{"formula": "CeNI", "sg": "P4/nmm", "xc": "HSE06+D3(BJ)", "remark": "without LO-TO splitting", "top zone-centre optical mode [cm⁻¹]": 577}
{"formula": "Hf2PtSe3Te3", "sg": "Cm", "xc": "r2SCAN+D3(BJ)", "remark": "without LO-TO splitting", "top zone-centre optical mode [cm⁻¹]": 214}
{"formula": "Sb3Ga2N4As", "sg": "R3m", "xc": "GGA-PBEsol", "remark": "without LO-TO splitting", "top zone-centre optical mode [cm⁻¹]": 673}
{"formula": "alpha-SnS", "sg": "Pnma", "case": "+1.5% biaxial strain in the (001) plane", "xc": "LDA", "remark": "without LO-TO splitting", "top zone-centre optical mode [cm⁻¹]": 275}
{"formula": "MgInBi", "sg": "F-43m", "xc": "LDA", "remark": "without LO-TO splitting", "top zone-centre optical mode [cm⁻¹]": 201}
{"formula": "GaBrI2", "sg": "C2/m", "xc": "rVV10", "remark": "without LO-TO splitting", "top zone-centre optical mode [cm⁻¹]": 258}
{"formula": "VFeF6", "sg": "R-3", "case": "+2% biaxial strain in (0001), no Poisson relaxation", "xc": "GGA-PBEsol", "remark": "without LO-TO splitting", "top zone-centre optical mode [cm⁻¹]": 557}
{"formula": "CdGa2O4", "sg": "Fd-3m", "case": "on the lattice of ZnGa2O4", "xc": "r²SCAN", "remark": "without LO-TO splitting", "top zone-centre optical mode [cm⁻¹]": 822}
{"formula": "Zn5S3Te2", "sg": "Imm2", "xc": "Stillinger-Weber (force field)", "remark": "without LO-TO splitting", "top zone-centre optical mode [cm⁻¹]": 456}
{"formula": "ZrCuAg2", "sg": "I4/mmm", "xc": "LDA", "remark": "without LO-TO splitting", "top zone-centre optical mode [cm⁻¹]": 229}
{"formula": "MnFe2Al", "sg": "Fm-3m", "xc": "PET-OMat-S (machine-learned potential)", "remark": "not the ground state; without LO-TO splitting", "top zone-centre optical mode [cm⁻¹]": 369}
{"formula": "InB4NAs4", "sg": "R3m", "case": "+2.4% isotropic strain within the (10-10) plane", "xc": "MACE-MPA-0 (machine-learned potential)", "remark": "without LO-TO splitting", "top zone-centre optical mode [cm⁻¹]": 617}
{"formula": "LaPt2Al", "sg": "R-3m", "xc": "PET-OMat-S (machine-learned potential)", "remark": "without LO-TO splitting", "top zone-centre optical mode [cm⁻¹]": 305}
{"formula": "CdTlSbTe", "sg": "R3m", "xc": "r²SCAN", "remark": "without LO-TO splitting", "top zone-centre optical mode [cm⁻¹]": 148}
{"formula": "Ca5TeSe4", "sg": "Immm", "case": "P = 1.5 GPa", "xc": "GGA-PBEsol", "remark": "without LO-TO splitting", "top zone-centre optical mode [cm⁻¹]": 250}
{"formula": "CrIn2SbO8", "sg": "Cmmm", "xc": "GGA-PBEsol", "remark": "without LO-TO splitting", "top zone-centre optical mode [cm⁻¹]": 749}